Relaxed structures from a DFT study of these cases:
- trimethylindium adsorbed on a full inhibitor layer of aniline (bound by aniline + OH* → C6H6N* + H2O; 4.2 per nm²) on amorphous HfO2 with 6.7 OH per nm²
- the reaction O-H* + InMe3 → O-InMe2* + CH4 (InMe3 = trimethylindium) at a full inhibitor layer of aniline (bound by aniline + OH* → C6H6N* + H2O; 4.2 per nm²) on amorphous HfO2 with 6.7 OH per nm²
- the reaction [C6H6N]* + InMe3 → Me* + [C6H6N]InMe2 (InMe3 = trimethylindium) at a full inhibitor layer of aniline (bound by aniline + OH* → C6H6N* + H2O; 4.2 per nm²) on amorphous HfO2 with 6.7 OH per nm²
- trimethylindium adsorbed on a full inhibitor layer of aniline (bound by aniline + OH* → C6H6N* + H2O; 4.2 per nm²), less one molecule per cell, on amorphous HfO2 with 6.7 OH per nm²
- the reaction O-H* + InMe3 → O-InMe2* + CH4 (InMe3 = trimethylindium) at a full inhibitor layer of aniline (bound by aniline + OH* → C6H6N* + H2O; 4.2 per nm²), less one molecule per cell, on amorphous HfO2 with 6.7 OH per nm²
- the reaction [C6H6N]* + InMe3 → Me* + [C6H6N]InMe2 (InMe3 = trimethylindium) at a full inhibitor layer of aniline (bound by aniline + OH* → C6H6N* + H2O; 4.2 per nm²), less one molecule per cell, on amorphous HfO2 with 6.7 OH per nm²

They can include metastable forms and reference structures, such as a clean host or a free molecule. Learned potentials proposed many of the starting structures, and made any amorphous part.

A slab (C33H48Hf28InN5O58), relaxed in r2SCAN+rVV10 with the first 49 atoms held:
173
Lattice="11.0452 0 0 -0.3012 10.8186 0 0 0 32.5" pbc="T T F"
H 3.936 6.808 6
O 4.147 7.473 6.655
H 0.503 1.544 7.021
H 2.618 3.776 7.005
O 1.034 0.885 7.479
O 1.971 3.436 7.627
H 6.892 8.544 7.691
O 1.544 9.102 7.869
O 9.528 8.735 8.066
Hf 3.057 7.979 8.209
H 4.377 10.627 8.22
O 2.018 6.307 8.3
O 4.565 9.685 8.312
O 6.901 8.257 8.61
Hf -0.088 9.996 8.559
O 10.165 4.413 8.75
Hf 2.333 1.742 8.914
O 4.261 1.958 8.916
Hf 1.026 4.792 8.981
H 6.879 6.044 8.958
O 9.872 0.572 9.287
O 6.962 5.309 9.578
O 7.571 2.533 9.751
Hf 8.725 8.243 9.782
O 1.72 0.124 9.932
Hf 5.617 9.168 10.042
O 1.548 3.061 10.13
Hf 8.717 4.309 10.109
O 3.958 7.954 10.117
Hf 5.618 2.347 10.356
O 9.403 6.454 10.389
O 10.53 9.066 10.431
O 5.564 0.263 10.567
Hf 8.797 1.012 10.78
O 7.66 9.826 10.836
O 0.983 5.385 10.872
O 5.046 4.194 10.951
O 6.887 7.56 10.973
O 9.74 2.813 11.216
Hf 6.206 5.764 11.69
O 1.466 8.172 11.661
Hf 0.733 10.249 11.7
Hf -0.152 6.857 11.828
Hf 0.517 3.438 11.92
O 7.726 4.499 11.956
O 4.279 2.079 12.061
O 6.846 1.814 12.203
Hf 3.387 7.977 12.179
O 5.192 9.052 12.168
O 9.963 0.188 12.263
O 1.003 1.493 12.35
O 4.18 6.127 12.352
Hf 5.148 0.292 12.648
O 10.276 5.035 12.582
O 2.79 10.185 12.553
Hf 4.046 3.955 12.817
O 9.397 8.11 12.794
Hf 7.377 8.693 12.757
O 2.073 4.037 13.151
O 6.751 6.887 13.477
O 6.699 10.46 13.506
Hf 7.476 3.154 13.566
O 5.807 4.341 13.615
O 0.434 9.919 13.724
O 0.367 6.87 13.905
Hf 10.776 1.071 13.985
O -0.051 3.153 14.189
O 8.852 1.758 14.3
O 3.002 8.101 14.26
O 4.455 0.024 14.568
Hf 10.235 5.146 14.562
O 3.871 2.816 14.798
O 8.287 4.703 14.824
Hf 10.146 8.615 14.751
Hf 2.219 10.075 14.783
O 6.492 1.905 14.947
O 7.926 8.748 14.883
H 5.694 4.97 15
O 1.575 1.231 15.082
Hf 1.877 3.345 15.097
Hf 7.898 0.158 15.166
O 3.225 5.243 15.2
Hf 7.484 6.656 15.376
Hf 1.895 6.798 15.365
O 9.614 10.54 15.38
O 9.491 6.826 15.605
O 0.758 5.018 15.788
O 0.945 8.635 15.835
Hf 4.851 1.489 15.91
O 5.814 5.397 15.923
H 7.573 3.383 16.645
O 6.522 0.149 16.708
N 3.094 10.699 16.867
Hf 4.166 4.851 17.011
O 2.562 3.45 17.143
H 3.848 10.05 17.106
H 0.817 0.541 17.243
N 6.91 7.413 17.271
N 2.785 6.708 17.387
H 3.548 7.388 17.435
H 5.959 7.166 17.527
H 6.29 10.415 17.507
N 5.152 2.862 17.683
C 7.577 3.264 17.719
H 9.455 8.13 17.657
H 2.215 2.865 17.831
H 9.671 3.687 17.889
H 0.487 5.507 18.019
C 2.79 0.318 18.067
C 1.442 0.697 18.113
C 7.368 8.358 18.149
C 8.733 8.699 18.232
H 4.459 2.576 18.378
C 6.385 2.978 18.389
C 8.758 3.448 18.43
C 1.958 6.994 18.507
C 0.775 6.281 18.72
N 5.012 5.593 18.785
H 6.021 5.72 18.803
H 5.434 8.728 19.032
C 6.478 9.031 19.02
C 9.17 9.683 19.099
H 4.598 0.173 19.226
C 3.552 0.47 19.238
H 10.231 9.894 19.152
C 0.905 1.261 19.269
H 10.905 1.552 19.273
H 3.239 8.544 19.251
C 2.319 7.992 19.41
H 2.823 4.338 19.631
C 6.412 2.865 19.783
C 8.777 3.349 19.817
C -0.007 6.558 19.834
C 6.922 10.04 19.865
C 8.272 10.389 19.907
H 10.122 6 19.989
C 4.495 5.63 20.076
H 5.486 2.685 20.32
C 3.005 1.009 20.395
C 1.677 1.427 20.413
H 9.694 3.514 20.37
C 3.325 4.925 20.396
H 8.909 0.404 20.511
C 7.593 3.054 20.487
C 1.539 8.26 20.522
H 6.211 10.568 20.49
C 0.371 7.539 20.742
H 6.029 6.901 20.879
C 5.12 6.354 21.102
H 8.358 6.846 21.155
H 1.848 9.029 21.221
H 3.619 1.109 21.283
H 1.248 1.851 21.312
H 7.582 2.992 21.569
H 10.808 7.747 21.61
C 2.78 4.978 21.669
H 1.861 4.441 21.876
H 10.691 10.279 21.972
C 8.342 7.053 22.227
C 4.583 6.387 22.38
In 8.231 9.201 22.569
C 3.405 5.707 22.675
H 7.485 6.537 22.659
H 9.254 6.641 22.664
H 5.488 9.585 22.669
H 6.596 0.334 22.902
C 10.058 10.357 22.857
H 10.131 0.591 23.035
H 5.087 6.959 23.152
C 6.325 10.091 23.154
H 2.982 5.744 23.671
H 10.625 9.981 23.712
H 6.191 10.003 24.235

A slab (C33H48Hf28InN5O58), relaxed in r2SCAN+rVV10 with the first 49 atoms held:
173
Lattice="11.0452 0 0 -0.3012 10.8186 0 0 0 32.5" pbc="T T F"
H 3.936 6.808 6
O 4.147 7.473 6.655
H 0.503 1.544 7.021
H 2.618 3.776 7.005
O 1.034 0.885 7.479
O 1.971 3.436 7.627
H 6.892 8.544 7.691
O 1.544 9.102 7.869
O 9.528 8.735 8.066
Hf 3.057 7.979 8.209
H 4.377 10.627 8.22
O 2.018 6.307 8.3
O 4.565 9.685 8.312
O 6.901 8.257 8.61
Hf -0.088 9.996 8.559
O 10.165 4.413 8.75
Hf 2.333 1.742 8.914
O 4.261 1.958 8.916
Hf 1.026 4.792 8.981
H 6.879 6.044 8.958
O 9.872 0.572 9.287
O 6.962 5.309 9.578
O 7.571 2.533 9.751
Hf 8.725 8.243 9.782
O 1.72 0.124 9.932
Hf 5.617 9.168 10.042
O 1.548 3.061 10.13
Hf 8.717 4.309 10.109
O 3.958 7.954 10.117
Hf 5.618 2.347 10.356
O 9.403 6.454 10.389
O 10.53 9.066 10.431
O 5.564 0.263 10.567
Hf 8.797 1.012 10.78
O 7.66 9.826 10.836
O 0.983 5.385 10.872
O 5.046 4.194 10.951
O 6.887 7.56 10.973
O 9.74 2.813 11.216
Hf 6.206 5.764 11.69
O 1.466 8.172 11.661
Hf 0.733 10.249 11.7
Hf -0.152 6.857 11.828
Hf 0.517 3.438 11.92
O 7.726 4.499 11.956
O 4.279 2.079 12.061
O 6.846 1.814 12.203
Hf 3.387 7.977 12.179
O 5.192 9.052 12.168
O 9.962 0.187 12.264
O 1.002 1.493 12.349
O 4.178 6.127 12.35
Hf 5.15 0.293 12.647
O 10.276 5.036 12.582
O 2.79 10.183 12.554
Hf 4.044 3.954 12.815
O 9.4 8.109 12.79
Hf 7.379 8.698 12.754
O 2.072 4.038 13.156
O 6.75 6.893 13.475
O 6.697 10.463 13.504
Hf 7.471 3.156 13.568
O 5.804 4.345 13.61
O 0.434 9.918 13.725
O 0.367 6.87 13.91
Hf 10.777 1.072 13.987
O -0.052 3.153 14.191
O 8.85 1.759 14.294
O 2.999 8.097 14.265
O 4.456 0.028 14.565
Hf 10.231 5.146 14.562
O 3.87 2.818 14.805
O 8.281 4.708 14.822
Hf 10.145 8.616 14.75
Hf 2.224 10.07 14.779
O 6.487 1.906 14.946
O 7.935 8.757 14.869
H 5.665 5.007 14.998
O 1.578 1.232 15.079
Hf 1.875 3.343 15.102
Hf 7.899 0.163 15.163
O 3.228 5.246 15.215
Hf 7.476 6.665 15.371
Hf 1.888 6.797 15.377
O 9.615 10.543 15.385
O 9.484 6.828 15.604
O 0.753 5.019 15.786
O 0.944 8.632 15.84
Hf 4.848 1.487 15.912
O 5.794 5.426 15.917
H 7.489 3.525 16.626
O 6.526 0.149 16.709
N 3.102 10.675 16.857
Hf 4.154 4.848 17.026
H 3.866 10.037 17.094
H 0.802 0.421 17.193
O 2.544 3.451 17.154
N 6.894 7.482 17.237
N 2.734 6.668 17.427
H 5.903 7.352 17.417
H 3.472 7.371 17.517
H 6.317 10.435 17.519
N 5.123 2.86 17.698
C 7.542 3.289 17.678
H 9.474 7.972 17.723
H 2.215 2.862 17.847
H 9.642 3.694 17.793
H 0.502 5.329 18.021
C 2.768 0.265 18.051
C 1.408 0.598 18.071
C 7.399 8.357 18.165
C 8.755 3.392 18.346
C 8.785 8.57 18.308
H 4.443 2.555 18.398
C 6.382 2.923 18.367
H 6.096 5.898 18.595
C 1.908 6.855 18.57
N 5.119 5.647 18.715
C 0.767 6.07 18.765
H 5.474 8.874 18.997
C 6.543 9.077 19.028
H 4.558 0.168 19.247
C 3.504 0.437 19.237
C 0.831 1.143 19.214
H 10.821 1.391 19.197
C 9.278 9.468 19.238
H 10.351 9.578 19.335
H 3.121 8.431 19.385
C 2.236 7.817 19.525
C 6.476 2.649 19.734
C 8.839 3.132 19.711
H 2.848 4.613 19.696
C -0.007 6.242 19.906
C 7.049 10.012 19.928
C 4.86 5.342 20.038
H 10.148 5.637 20.037
C 8.421 10.218 20.043
H 9.782 3.234 20.235
H 5.578 2.404 20.294
C 2.918 0.966 20.379
C 1.577 1.341 20.37
C 7.692 2.757 20.396
C 3.641 4.76 20.426
H 6.359 10.623 20.505
H 9.11 0.133 20.738
C 1.465 7.976 20.666
H 6.778 5.997 20.751
C 0.34 7.184 20.867
C 5.827 5.556 21.035
H 3.514 1.103 21.274
H 1.121 1.765 21.256
H 4.594 7.972 21.403
H 1.756 8.716 21.402
H 7.73 2.566 21.462
C 3.408 4.408 21.748
H 10.778 7.307 21.754
H 4.123 9.633 21.849
H 2.45 3.977 22.017
H 8.387 7.118 22.1
C 4.636 8.729 22.185
C 5.591 5.192 22.349
C 4.38 4.612 22.721
In 6.686 9.187 22.732
H 6.612 1.107 22.962
C 8.274 7.734 22.993
H 4.097 8.333 23.049
H 6.364 5.363 23.091
H 8.344 0.761 23.169
H 9.215 8.246 23.192
C 7.335 0.418 23.404
H 4.195 4.336 23.751
H 8.053 7.078 23.836
H 7.216 0.469 24.489

A slab (C33H48Hf28InN5O58), relaxed in r2SCAN+rVV10 with the first 49 atoms held:
173
Lattice="11.0452 0 0 -0.3012 10.8186 0 0 0 32.5" pbc="T T F"
H 3.936 6.808 6
O 4.147 7.473 6.655
H 0.503 1.544 7.021
H 2.618 3.776 7.005
O 1.034 0.885 7.479
O 1.971 3.436 7.627
H 6.892 8.544 7.691
O 1.544 9.102 7.869
O 9.528 8.735 8.066
Hf 3.057 7.979 8.209
H 4.377 10.627 8.22
O 2.018 6.307 8.3
O 4.565 9.685 8.312
O 6.901 8.257 8.61
Hf -0.088 9.996 8.559
O 10.165 4.413 8.75
Hf 2.333 1.742 8.914
O 4.261 1.958 8.916
Hf 1.026 4.792 8.981
H 6.879 6.044 8.958
O 9.872 0.572 9.287
O 6.962 5.309 9.578
O 7.571 2.533 9.751
Hf 8.725 8.243 9.782
O 1.72 0.124 9.932
Hf 5.617 9.168 10.042
O 1.548 3.061 10.13
Hf 8.717 4.309 10.109
O 3.958 7.954 10.117
Hf 5.618 2.347 10.356
O 9.403 6.454 10.389
O 10.53 9.066 10.431
O 5.564 0.263 10.567
Hf 8.797 1.012 10.78
O 7.66 9.826 10.836
O 0.983 5.385 10.872
O 5.046 4.194 10.951
O 6.887 7.56 10.973
O 9.74 2.813 11.216
Hf 6.206 5.764 11.69
O 1.466 8.172 11.661
Hf 0.733 10.249 11.7
Hf -0.152 6.857 11.828
Hf 0.517 3.438 11.92
O 7.726 4.499 11.956
O 4.279 2.079 12.061
O 6.846 1.814 12.203
Hf 3.387 7.977 12.179
O 5.192 9.052 12.168
O 9.965 0.188 12.262
O 1.003 1.495 12.351
O 4.181 6.127 12.352
Hf 5.149 0.292 12.647
O 10.276 5.035 12.582
O 2.79 10.184 12.554
Hf 4.047 3.954 12.815
O 9.395 8.112 12.795
Hf 7.376 8.69 12.758
O 2.073 4.037 13.153
O 6.751 6.884 13.477
O 6.701 10.458 13.506
Hf 7.477 3.154 13.566
O 5.807 4.338 13.617
O 0.433 9.92 13.724
O 0.368 6.87 13.905
Hf 10.777 1.072 13.986
O -0.051 3.154 14.191
O 8.852 1.758 14.3
O 3 8.102 14.26
O 4.454 0.025 14.567
Hf 10.236 5.145 14.562
O 3.871 2.819 14.803
O 8.288 4.703 14.825
Hf 10.145 8.615 14.75
Hf 2.219 10.077 14.781
O 6.492 1.904 14.945
O 7.924 8.744 14.887
H 5.699 4.961 15.003
O 1.575 1.232 15.081
Hf 1.877 3.347 15.098
Hf 7.897 0.158 15.167
O 3.223 5.246 15.203
Hf 7.485 6.653 15.378
Hf 1.893 6.802 15.366
O 9.613 10.538 15.377
O 9.493 6.826 15.604
O 0.757 5.018 15.789
O 0.943 8.635 15.835
Hf 4.852 1.489 15.91
O 5.818 5.391 15.926
H 7.582 3.372 16.647
O 6.518 0.148 16.707
N 3.092 10.701 16.866
Hf 4.164 4.851 17.008
O 2.562 3.456 17.147
H 3.844 10.05 17.105
H 0.823 0.575 17.251
N 6.919 7.395 17.282
N 2.787 6.714 17.39
H 3.553 7.39 17.441
H 6.28 10.411 17.504
H 5.98 7.123 17.555
H 9.447 8.193 17.621
N 5.155 2.861 17.68
C 7.58 3.266 17.723
H 2.211 2.873 17.835
H 9.668 3.711 17.902
H 0.475 5.53 18.004
C 2.797 0.329 18.066
C 1.454 0.726 18.118
C 7.36 8.366 18.139
C 8.715 8.752 18.195
H 4.461 2.578 18.375
C 6.384 2.983 18.389
C 8.754 3.468 18.439
C 1.945 7.016 18.495
C 0.754 6.314 18.697
N 4.993 5.575 18.798
H 6.008 5.646 18.821
H 5.429 8.695 19.045
C 6.464 9.028 19.012
C 9.134 9.77 19.03
H 10.188 10.017 19.06
H 4.609 0.167 19.216
C 3.568 0.478 19.233
H 3.221 8.573 19.239
C 0.934 1.309 19.272
H 10.938 1.618 19.281
C 2.293 8.029 19.387
H 2.773 4.414 19.686
C 6.405 2.884 19.785
C 8.765 3.387 19.828
C -0.052 6.619 19.787
C 6.888 10.069 19.828
C 8.227 10.464 19.838
H 10.068 6.072 19.93
C 4.477 5.678 20.086
H 5.477 2.705 20.319
H 8.844 0.51 20.41
C 3.036 1.036 20.387
C 1.716 1.477 20.41
H 9.678 3.567 20.385
C 3.286 5.02 20.429
C 7.58 3.088 20.494
C 1.489 8.324 20.475
H 6.17 10.586 20.453
C 0.312 7.617 20.683
H 6.055 6.92 20.847
C 5.124 6.419 21.085
H 8.39 7.019 21.249
H 1.788 9.106 21.164
H 3.658 1.134 21.271
H 1.3 1.919 21.306
H 10.728 7.848 21.531
H 7.563 3.034 21.577
C 2.737 5.145 21.696
H 1.8 4.647 21.921
H 10.742 10.381 21.952
C 8.322 7.275 22.309
C 4.58 6.527 22.356
In 8.216 9.441 22.538
H 6.585 0.59 22.725
H 10.124 0.859 22.744
C 3.378 5.902 22.671
H 7.443 6.786 22.726
H 5.472 9.826 22.732
H 9.21 6.885 22.81
C 10.048 10.609 22.763
H 5.099 7.113 23.107
C 6.329 10.388 23.109
H 2.949 5.999 23.661
H 10.539 10.379 23.711
H 6.252 10.438 24.198

A slab (C30H39Hf28N5O58), relaxed in r2SCAN+rVV10 with the first 49 atoms held:
160
Lattice="11.0452 0 0 -0.3012 10.8186 0 0 0 32.5" pbc="T T F"
H 3.936 6.808 6
O 4.147 7.473 6.655
H 0.503 1.544 7.021
H 2.618 3.776 7.005
O 1.034 0.885 7.479
O 1.971 3.436 7.627
H 6.892 8.544 7.691
O 1.544 9.102 7.869
O 9.528 8.735 8.066
Hf 3.057 7.979 8.209
H 4.377 10.627 8.22
O 2.018 6.307 8.3
O 4.565 9.685 8.312
O 6.901 8.257 8.61
Hf -0.088 9.996 8.559
O 10.165 4.413 8.75
Hf 2.333 1.742 8.914
O 4.261 1.958 8.916
Hf 1.026 4.792 8.981
H 6.879 6.044 8.958
O 9.872 0.572 9.287
O 6.962 5.309 9.578
O 7.571 2.533 9.751
Hf 8.725 8.243 9.782
O 1.72 0.124 9.932
Hf 5.617 9.168 10.042
O 1.548 3.061 10.13
Hf 8.717 4.309 10.109
O 3.958 7.954 10.117
Hf 5.618 2.347 10.356
O 9.403 6.454 10.389
O 10.53 9.066 10.431
O 5.564 0.263 10.567
Hf 8.797 1.012 10.78
O 7.66 9.826 10.836
O 0.983 5.385 10.872
O 5.046 4.194 10.951
O 6.887 7.56 10.973
O 9.74 2.813 11.216
Hf 6.206 5.764 11.69
O 1.466 8.172 11.661
Hf 0.733 10.249 11.7
Hf -0.152 6.857 11.828
Hf 0.517 3.438 11.92
O 7.726 4.499 11.956
O 4.279 2.079 12.061
O 6.846 1.814 12.203
Hf 3.387 7.977 12.179
O 5.192 9.052 12.168
O 9.961 0.187 12.263
O 1.002 1.493 12.35
O 4.177 6.126 12.35
Hf 5.152 0.293 12.648
O 10.277 5.036 12.582
O 2.791 10.182 12.551
Hf 4.045 3.957 12.814
O 9.398 8.108 12.79
Hf 7.377 8.697 12.755
O 2.074 4.034 13.156
O 6.745 6.891 13.473
O 6.696 10.461 13.511
Hf 7.475 3.152 13.568
O 5.805 4.339 13.613
O 0.434 9.918 13.723
O 0.369 6.87 13.91
Hf 10.773 1.071 13.985
O -0.055 3.152 14.189
O 8.848 1.753 14.302
O 2.995 8.101 14.265
O 4.449 0.032 14.565
Hf 10.23 5.146 14.562
Hf 10.143 8.615 14.748
O 3.87 2.83 14.817
O 8.284 4.699 14.822
Hf 2.221 10.072 14.781
O 6.487 1.904 14.947
O 7.933 8.754 14.871
H 5.699 4.961 14.999
O 1.575 1.233 15.081
Hf 1.871 3.341 15.1
Hf 7.898 0.153 15.174
O 3.225 5.261 15.208
Hf 7.471 6.663 15.372
Hf 1.884 6.804 15.379
O 9.616 10.541 15.378
O 9.483 6.826 15.599
O 0.753 5.015 15.788
O 0.941 8.637 15.842
Hf 4.85 1.487 15.914
O 5.816 5.387 15.922
H 7.549 3.401 16.625
O 6.518 0.154 16.716
N 3.099 10.682 16.866
Hf 4.157 4.845 17.002
H 3.859 10.041 17.106
H 0.819 0.497 17.223
O 2.554 3.451 17.151
N 6.862 7.475 17.218
N 2.743 6.675 17.434
H 5.928 7.198 17.503
H 3.496 7.362 17.522
H 9.398 8.276 17.503
H 6.289 10.419 17.514
N 5.143 2.865 17.687
C 7.568 3.261 17.695
H 9.667 3.66 17.838
H 2.207 2.88 17.851
H 0.46 5.408 17.999
C 2.79 0.307 18.059
C 1.439 0.678 18.091
C 7.336 8.406 18.111
C 8.686 8.794 18.136
H 4.455 2.576 18.386
C 6.384 2.97 18.378
C 8.761 3.419 18.389
C 1.867 6.941 18.523
N 5.076 5.618 18.734
H 6.085 5.735 18.69
C 0.696 6.199 18.7
C 9.142 9.739 19.04
H 10.198 9.977 19.046
H 5.443 8.663 19.116
C 6.476 9.002 19.064
H 4.593 0.187 19.234
C 3.546 0.483 19.232
C 0.895 1.274 19.226
H 10.893 1.557 19.217
H 3.067 8.543 19.303
C 2.157 7.963 19.428
H 2.811 4.546 19.637
C 6.433 2.828 19.768
C 8.802 3.288 19.774
C -0.152 6.479 19.764
H 9.979 5.907 19.875
C 6.946 9.949 19.967
C 8.28 10.342 19.951
C 4.653 5.599 20.053
H 5.516 2.642 20.317
H 9.731 3.428 20.313
C 2.991 1.06 20.367
C 1.665 1.482 20.366
C 3.434 4.996 20.406
C 7.628 2.99 20.455
C 1.312 8.233 20.493
H 8.945 0.268 20.647
C 0.15 7.49 20.669
H 6.263 10.375 20.694
H 6.382 6.609 20.836
C 5.429 6.153 21.085
H 1.236 1.948 21.244
H 1.566 9.029 21.183
H 3.602 1.196 21.253
H 7.634 2.897 21.535
H 10.522 7.71 21.489
C 2.991 4.988 21.719
H 2.034 4.534 21.952
C 4.985 6.131 22.398
C 3.762 5.554 22.729
H 5.602 6.574 23.172
H 3.418 5.543 23.756

A slab (C33H48Hf28InN5O58), relaxed in r2SCAN+rVV10 with the first 49 atoms held:
173
Lattice="11.0452 0 0 -0.3012 10.8186 0 0 0 32.5" pbc="T T F"
H 3.936 6.808 6
O 4.147 7.473 6.655
H 0.503 1.544 7.021
H 2.618 3.776 7.005
O 1.034 0.885 7.479
O 1.971 3.436 7.627
H 6.892 8.544 7.691
O 1.544 9.102 7.869
O 9.528 8.735 8.066
Hf 3.057 7.979 8.209
H 4.377 10.627 8.22
O 2.018 6.307 8.3
O 4.565 9.685 8.312
O 6.901 8.257 8.61
Hf -0.088 9.996 8.559
O 10.165 4.413 8.75
Hf 2.333 1.742 8.914
O 4.261 1.958 8.916
Hf 1.026 4.792 8.981
H 6.879 6.044 8.958
O 9.872 0.572 9.287
O 6.962 5.309 9.578
O 7.571 2.533 9.751
Hf 8.725 8.243 9.782
O 1.72 0.124 9.932
Hf 5.617 9.168 10.042
O 1.548 3.061 10.13
Hf 8.717 4.309 10.109
O 3.958 7.954 10.117
Hf 5.618 2.347 10.356
O 9.403 6.454 10.389
O 10.53 9.066 10.431
O 5.564 0.263 10.567
Hf 8.797 1.012 10.78
O 7.66 9.826 10.836
O 0.983 5.385 10.872
O 5.046 4.194 10.951
O 6.887 7.56 10.973
O 9.74 2.813 11.216
Hf 6.206 5.764 11.69
O 1.466 8.172 11.661
Hf 0.733 10.249 11.7
Hf -0.152 6.857 11.828
Hf 0.517 3.438 11.92
O 7.726 4.499 11.956
O 4.279 2.079 12.061
O 6.846 1.814 12.203
Hf 3.387 7.977 12.179
O 5.192 9.052 12.168
O 9.983 0.175 12.24
O 4.158 6.11 12.328
O 0.994 1.496 12.354
O 2.805 10.175 12.537
Hf 5.139 0.292 12.64
O 10.295 5.021 12.588
Hf 4.01 4.006 12.746
O 9.386 8.087 12.772
Hf 7.363 8.698 12.761
O 2.078 3.903 13.205
O 6.705 6.878 13.456
O 6.666 10.458 13.536
Hf 7.445 3.119 13.618
O 5.737 4.241 13.617
O 0.449 9.905 13.71
O 0.393 6.867 13.888
Hf 10.794 1.072 13.984
O 8.849 1.712 14.227
O -0.068 3.152 14.308
O 3.038 8.114 14.251
O 4.395 0.166 14.545
Hf 10.23 5.135 14.567
Hf 10.157 8.576 14.719
O 8.265 4.69 14.792
Hf 2.219 10.086 14.764
O 7.922 8.726 14.851
H 5.623 4.958 14.993
O 1.592 1.214 15.099
O 6.569 1.899 15.135
O 3.215 5.204 15.137
Hf 7.93 0.128 15.18
Hf 1.872 3.379 15.246
Hf 7.441 6.612 15.34
O 9.631 10.492 15.308
O 3.903 2.878 15.41
Hf 1.949 6.798 15.37
O 9.46 6.809 15.577
O 0.747 5.125 15.801
O 0.94 8.6 15.829
O 5.779 5.363 15.901
Hf 4.935 1.312 16.102
O 6.234 10.764 16.738
N 3.162 10.423 16.842
H 8.595 1.863 16.884
H 3.867 9.687 16.928
H 9.536 3.811 17.027
Hf 4.116 4.545 16.986
H 10.309 1.493 17.162
N 6.89 7.42 17.208
H 1.214 0.91 17.288
O 2.248 3.702 17.308
N 2.928 6.644 17.403
C 9.3 1.338 17.535
H 3.805 7.158 17.495
H 5.945 7.176 17.485
H 9.474 8.072 17.494
H 6.342 10.206 17.527
H 9.118 0.269 17.609
H 9.621 5.448 17.704
H 0.284 6.74 17.742
C 9.736 4.389 17.928
N 4.594 2.429 17.978
H 6.246 5.448 18.064
C 2.487 10.523 18.075
C 1.621 0.47 18.188
H 3.616 2.234 18.206
C 7.435 8.245 18.161
C 8.808 8.528 18.216
H 7.177 2.923 18.269
H 9.177 1.759 18.525
N 5.4 5.197 18.571
C 2.247 6.76 18.631
In 0.692 4.122 18.712
H 9 4.113 18.683
C 0.842 6.728 18.67
C 5.366 2.202 19.14
C 6.725 2.506 19.161
H 5.577 8.528 19.191
C 6.627 8.803 19.173
H 3.889 9.337 19.169
C 9.335 9.288 19.248
C 2.977 9.915 19.231
H 10.405 9.448 19.274
C 1 0.632 19.416
H 0.083 1.205 19.479
H 7.68 6.071 19.604
C 5.715 5.252 19.918
C 0.154 6.817 19.889
H 10.117 6.798 19.881
C 2.923 6.896 19.851
H 4.003 6.929 19.851
C 7.156 9.585 20.185
C 8.523 9.836 20.233
H 3.719 1.484 20.304
C 4.775 1.716 20.308
C 7.453 2.377 20.335
H 8.498 2.671 20.356
C 6.959 5.755 20.351
C 2.349 10.077 20.457
C 1.51 0.037 20.566
H 2.171 2.844 20.632
H 3.87 4.407 20.61
C 1.362 3.566 20.681
C 4.82 4.829 20.911
H 6.497 9.994 20.941
C 2.236 6.978 21.047
H 8.945 10.446 21.023
C 0.845 6.941 21.08
H 0.522 3.116 21.213
H 1.686 4.451 21.224
H 2.775 9.609 21.335
H 1.02 0.174 21.523
C 5.511 1.567 21.472
C 6.856 1.912 21.499
C 7.265 5.866 21.696
H 8.227 6.275 21.989
H 0.31 7.005 22.02
H 2.804 7.061 21.967
C 5.133 4.938 22.257
H 5.019 1.209 22.37
H 7.428 1.836 22.416
C 6.353 5.466 22.668
H 4.415 4.592 22.993
H 6.591 5.552 23.721
